| Compound | Method | Remark | Result |
|---|---|---|---|
| single V atom adsorbed on monolayer 1T-SnS2 | rev-vdW-DF2 | the same calculation in r2SCAN+rVV10 missed its lab check on barriers | activation energy for adatom hopping along the easiest direction 1.470 eV |
| a single Mg adatom on Rh(111) | r2SCAN+rVV10 | this method missed its lab check on barriers; the slab's magnetism may be an artefact | activation energy for adatom hopping along the easiest direction 0.086 eV |
| single adatom of W on Cu(111) with one quarter of its top-layer sites taken by Ta | RPBE | not checked against measurements; a lower route may have been missed; the adatom is metastable, as it's lower once it enters or rearranges the surface; it may sink or react before it hops; the adatom is partly embedded, or the surface buckles under it; the added element's arrangement is assumed | activation energy for adatom hopping along the easiest direction 0.490 eV; activation energy for adatom exchange with a surface atom 0.875 eV |
| isolated Mo_ad on Pt(111) with a 1/4 ML Cl adlayer | DFT (PBEsol) | not checked against measurements; a lower route may have been missed; it has partly or wholly broken a bond of the surface; the clean slab's structure differs between functionals; the added element's arrangement is assumed | activation energy for adatom hopping along the easiest direction 0.484 eV |
| single niobium atom on the (211) face of tungsten | RPBE | the same calculation in r2SCAN+rVV10 missed its lab check on barriers | activation energy for adatom hopping along the easiest direction 0.637 eV; activation energy for adatom hopping in the second easiest direction 2.787 eV; activation energy for adatom exchange with a surface atom 1.926 eV |
| a single Os adatom on bare AlN(10-10) | DFT (PBEsol) | the same calculation in r2SCAN+rVV10 missed its lab check on barriers; assumes that the spin changes freely along the path; functionals disagree on its spin | activation energy for adatom hopping along the easiest direction 0.497 eV; activation energy for adatom hopping in the second easiest direction 2.012 eV |
| single rhenium atom on the (100) face of gold | DFT (PBEsol) | the same calculation in r2SCAN+rVV10 missed its lab check on barriers; the adatom is metastable, as it's lower once it enters or rearranges the surface; it may sink or react before it hops | activation energy for adatom hopping along the easiest direction 1.405 eV; activation energy for adatom exchange with a surface atom 0.062 eV |
| single gallium atom on the (111) face of palladium | r2SCAN+rVV10 | this method missed its lab check on barriers; the slab's magnetism may be an artefact | activation energy for adatom hopping along the easiest direction 0.177 eV |
| W/Pd(2 ML)/Mo(110) (single adatom, pseudomorphic film) | r2SCAN+rVV10 | not checked against measurements; a lower site may have been missed; the adatom is metastable, as it's lower once it enters or rearranges the surface; it may sink or react before it hops; the adatom is partly embedded, or the surface buckles under it; the added element's arrangement is assumed | activation energy for adatom hopping along the easiest direction 0.570 eV |
| a single O adatom on Ag(110) | r2SCAN+rVV10 | this method missed its lab check on barriers | activation energy for adatom hopping along the easiest direction 0.145 eV; activation energy for adatom hopping in the second easiest direction 0.653 eV |
| single Bi atom adsorbed on monolayer 1T-ZrS2 | r2SCAN+rVV10 | this method missed its lab check on barriers; may depend on the cell and k-mesh | activation energy for adatom hopping along the easiest direction 0.159 eV |
| one Ga atom adsorbed on bare β-Mo2N-type tetragonal W2N(001) | RPBE | the same calculation in r2SCAN+rVV10 missed its lab check on barriers; the surface is metastable, as it has a lower form | activation energy for adatom hopping along the easiest direction 0.840 eV |